[r2SCAN+rVV10] Ga2RuOS2 (space group I4/mmm): density = 6.49 g/cm³, energy above competing phases = 343 meV/atom, cohesive energy = 4.38 eV/atom, states at Fermi level = 0.16 per eV per atom